When an atomically thin sheet of monoclinic ordered W₀.₅Mo₀.₅S₁.₅Se₀.₅ (Pm) (2 layers thick) is calculated with PBE+D3(BJ), the mean distance to the nearest neighbour is 2.423 Å, the height between the outermost atoms is 9.480 Å and the mean spacing of the layers is 6.180 Å.
When tetragonal Li₂CN₂(100) surface (I4/mmm) (5.6 Å thick layer) is calculated with MACE-MPA-0 (machine-learned potential), the surface energy is 0.49 J/m².